First-principles data

Crystal, Symmetry, Case, Functional, Remark, Result, measured
CdSbAsO5, P-1, -, PBEsol, -, lowest photon energy hν with α ≥ 10 μm⁻¹ 3.365 eV; R at 589 nm 15.92 %; refractive index at 589 nm 2.328; imaginary part of the refractive index at 589 nm 0.000; refractive index at 193 nm 1.835; imaginary part of the refractive index at 193 nm 1.088, -
pyrite-type SiN₂, -, -, TASK, -, lowest photon energy hν with α ≥ 10 μm⁻¹ 7.412 eV; R at 589 nm 13.71 %; refractive index at 589 nm 2.176; imaginary part of the refractive index at 589 nm 0.000; refractive index at 193 nm 2.523; imaginary part of the refractive index at 193 nm 0.000, -
NaSbSe₂, C2/m, -, LAK, -, lowest photon energy hν with α ≥ 10 μm⁻¹ 1.874 eV; R at 589 nm 37.62 %; refractive index at 589 nm 4.111; imaginary part of the refractive index at 589 nm 0.489; refractive index at 193 nm 0.626; imaginary part of the refractive index at 193 nm 1.990, -
SrScAgTe₂Se, Cmc2₁, -, r2SCANh, -, lowest photon energy hν with α ≥ 10 μm⁻¹ 2.313 eV; R at 589 nm 30.01 %; refractive index at 589 nm 3.405; imaginary part of the refractive index at 589 nm 0.239; refractive index at 193 nm 1.862; imaginary part of the refractive index at 193 nm 1.931, -
ordered Ge₁.₅Si₁.₅N₄, P6̄, "substitutional C impurity at the Ge site, 1 in 6", r²SCAN, -, lowest photon energy hν with α ≥ 10 μm⁻¹ 5.204 eV; R at 589 nm 13.32 %; refractive index at 589 nm 2.149; imaginary part of the refractive index at 589 nm 0.000; refractive index at 193 nm 2.612; imaginary part of the refractive index at 193 nm 0.587, -
BaSiS3, C2/m, -, HSE12+SOC, -, lowest photon energy hν with α ≥ 10 μm⁻¹ 4.834 eV; R at 589 nm 14.19 %; refractive index at 589 nm 2.208; imaginary part of the refractive index at 589 nm 0.000; refractive index at 193 nm 2.809; imaginary part of the refractive index at 193 nm 1.008, -
Ga₆AsP₅, R3, -, WC, -, lowest photon energy hν with α ≥ 10 μm⁻¹ 2.377 eV; R at 589 nm 36.33 %; refractive index at 589 nm 4.027; imaginary part of the refractive index at 589 nm 0.166; refractive index at 193 nm 1.112; imaginary part of the refractive index at 193 nm 2.672, -
LiCu₃Cl₄, I4̄2m, -, HSE06, -, lowest photon energy hν with α ≥ 10 μm⁻¹ 5.421 eV; R at 589 nm 8.651 %; refractive index at 589 nm 1.833; imaginary part of the refractive index at 589 nm 0.000; refractive index at 193 nm 2.162; imaginary part of the refractive index at 193 nm 0.344, -
Cu2CdGeS2Te2, P1, -, HSE06, -, lowest photon energy hν with α ≥ 10 μm⁻¹ 1.953 eV; R at 589 nm 33.66 %; refractive index at 589 nm 3.628; imaginary part of the refractive index at 589 nm 0.675; refractive index at 193 nm 2.087; imaginary part of the refractive index at 193 nm 1.907, -
Cu2Ga2TeS3, C2, -, r²SCAN, -, lowest photon energy hν with α ≥ 10 μm⁻¹ 2.086 eV; R at 589 nm 32.66 %; refractive index at 589 nm 3.589; imaginary part of the refractive index at 589 nm 0.507; refractive index at 193 nm 2.383; imaginary part of the refractive index at 193 nm 2.037, -
WTe₃O₁₂, R3̄, -, PBEsol, -, lowest photon energy hν with α ≥ 10 μm⁻¹ 2.492 eV; R at 589 nm 24.21 %; refractive index at 589 nm 2.936; imaginary part of the refractive index at 589 nm 0.069; refractive index at 193 nm 1.717; imaginary part of the refractive index at 193 nm 0.681, -
Ca6SnSiNF, F-43m, -, r²SCAN, -, lowest photon energy hν with α ≥ 10 μm⁻¹ 1.189 eV; R at 589 nm 36.34 %; refractive index at 589 nm 3.492; imaginary part of the refractive index at 589 nm 1.328; refractive index at 193 nm 0.903; imaginary part of the refractive index at 193 nm 1.676, -
ordered Li₄Zn₀.₅Cd₀.₅N₂, P2/m, -, r²SCAN, -, lowest photon energy hν with α ≥ 10 μm⁻¹ 2.517 eV; R at 589 nm 23.67 %; refractive index at 589 nm 2.895; imaginary part of the refractive index at 589 nm 0.030; refractive index at 193 nm 1.300; imaginary part of the refractive index at 193 nm 1.295, -
BeGeP₂, Fdd2, -, HSE06, -, lowest photon energy hν with α ≥ 10 μm⁻¹ 3.491 eV; R at 589 nm 26.88 %; refractive index at 589 nm 3.153; imaginary part of the refractive index at 589 nm 0.000; refractive index at 193 nm 2.442; imaginary part of the refractive index at 193 nm 3.066, -
NiCdF₆, R3̄, "substitutional Zn impurity at the Cd site, 1 in 4", PBEsol, -, lowest photon energy hν with α ≥ 10 μm⁻¹ 1.661 eV; refractive index at 193 nm 1.037; imaginary part of the refractive index at 193 nm 0.359, -
Ca₄GeS₅, I4, -, r²SCAN, -, lowest photon energy hν with α ≥ 10 μm⁻¹ 2.874 eV; R at 589 nm 20.82 %; refractive index at 589 nm 2.678; imaginary part of the refractive index at 589 nm 0.000; refractive index at 193 nm 1.887; imaginary part of the refractive index at 193 nm 1.480, -
VGeO₄, I4₁md, -, MGGAC, -, lowest photon energy hν with α ≥ 10 μm⁻¹ 2.536 eV; R at 589 nm 21.79 %; refractive index at 589 nm 2.748; imaginary part of the refractive index at 589 nm 0.078; refractive index at 193 nm 2.319; imaginary part of the refractive index at 193 nm 1.048, -
Ag₃TeSeS₂F, Cm, -, M06-HF, -, lowest photon energy hν with α ≥ 10 μm⁻¹ 7.668 eV; R at 589 nm 10.47 %; refractive index at 589 nm 1.957; imaginary part of the refractive index at 589 nm 0.000; refractive index at 193 nm 2.314; imaginary part of the refractive index at 193 nm 0.000, -
CdAl₄As₂P₂S, Pm, -, HSE06, -, lowest photon energy hν with α ≥ 10 μm⁻¹ 3.774 eV; R at 589 nm 23.07 %; refractive index at 589 nm 2.848; imaginary part of the refractive index at 589 nm 0.000; refractive index at 193 nm 1.992; imaginary part of the refractive index at 193 nm 2.696, -
Ag4B4TeSSe6, P1, -, HSE06, -, lowest photon energy hν with α ≥ 10 μm⁻¹ 3.131 eV; R at 589 nm 25.58 %; refractive index at 589 nm 3.047; imaginary part of the refractive index at 589 nm 0.000; refractive index at 193 nm 2.169; imaginary part of the refractive index at 193 nm 1.998, -
HfSSe, P2₁/m, -, rev-vdW-DF2, -, lowest photon energy hν with α ≥ 10 μm⁻¹ 1.591 eV; R at 589 nm 45.05 %; refractive index at 589 nm 3.974; imaginary part of the refractive index at 589 nm 2.046; refractive index at 193 nm 2.125; imaginary part of the refractive index at 193 nm 2.058, -
Bi2TaNbO8, P2, -, HSE06, -, lowest photon energy hν with α ≥ 10 μm⁻¹ 4.162 eV; R at 589 nm 17.61 %; refractive index at 589 nm 2.446; imaginary part of the refractive index at 589 nm 0.000; refractive index at 193 nm 2.665; imaginary part of the refractive index at 193 nm 1.482, -
Si₄AsN₃O₂, P1, -, PBEsol, -, lowest photon energy hν with α ≥ 10 μm⁻¹ 3.948 eV; R at 589 nm 15.94 %; refractive index at 589 nm 2.329; imaginary part of the refractive index at 589 nm 0.000; refractive index at 193 nm 2.295; imaginary part of the refractive index at 193 nm 1.321, -
SeO2, Pmc21, -, rev-vdW-DF2, doubtful: it relaxed to a cell whose proportions differ from the given one's by over 8%, lowest photon energy hν with α ≥ 10 μm⁻¹ 3.808 eV; R at 589 nm 16.61 %; refractive index at 589 nm 2.376; imaginary part of the refractive index at 589 nm 0.000; refractive index at 193 nm 1.776; imaginary part of the refractive index at 193 nm 1.583, SeO2 (P42/mbc): refractive index 1.76 (at 589 nm)